At the GGA-PBEsol level, SnGe4SSe4 (space group C2/m) ((001) in-plane biaxial strain of +1.5%, no out-of-plane cell relaxation) shows a calculated band gap of 0.0 eV. At the HSE06 hybrid DFT level, CuAlSiO4 (space group I212121) (at 3 GPa) shows a calculated band gap of 3.0 eV. At the WC level, ordered Mg0.5Zn0.5Se (space group R-3m) (-1% [0001] uniaxial strain) shows a calculated band gap of 0.3 eV. At the GGA-PBE level, Ba3CdTa2O9 (space group P-3m1) shows a calculated band gap of 3.5 eV. At the GW (G₀W₀@PBEsol) level, NbS2Cl2 (space group C2/m) (-2.4% [001] uniaxial strain) shows a calculated band gap of 2.3 eV. Experimentally, unstrained NbS2Cl2 (C2/m) has a band gap of 1.89 eV (single crystal, 298 K, indirect, optical absorption). According to GW (G₀W₀@LDA), WZ GaAs has a calculated band gap of 0.9 eV. As measured, GaAs (F-43m) has a band gap of 1.42 eV (300 K, bulk). According to AM05, Mg2TiGeO6 (space group R3) has a calculated band gap of 3.2 eV. At the GGA-PBEsol level, a 2D sheet of ZrSe2 (uniaxially strained by -2.4% along a shortest lattice vector) (remark: doubtful: the gap is so narrow that the bands may be crossed or inverted) shows a calculated band gap of 0.1 eV. At the GGA-PBEsol level, CsNbF6 (space group R-3) (-1.5% [0001] uniaxial strain) shows a calculated band gap of 5.6 eV. According to HSE06 hybrid DFT, CuTlSe2 (space group I-42d) has a calculated band gap of 0.0 eV. At the HSE06 hybrid DFT level, InAl2P3 (space group P3m1) shows a calculated band gap of 1.9 eV. According to HSE06@PBE, InGaAl2O6 (space group R3) has a calculated band gap of 4.6 eV. At the HSE06@PBE level, GeSi2N4 (space group Pm) (under 20 GPa pressure) shows a calculated band gap of 5.7 eV. According to HSE06@PBE, Pb2HfSnO6 (space group Pmm2) (-0.8% [100] uniaxial strain) has a calculated band gap of 3.5 eV. According to HSE06@PBE, PCl3 (space group R-3) (under 1 GPa pressure) has a calculated band gap of 4.6 eV. At the HSE06 hybrid DFT level, Rb2PdCl4 (space group P4/mmm) shows a calculated band gap of 3.1 eV.